DFT results

formula; space group; case; method; energy of substitution [eV]
Ti2IrPdCu2Al2; P-4m2; Fe-for-Pd substitution, 1 in 4; r²SCAN+rVV10; 1.36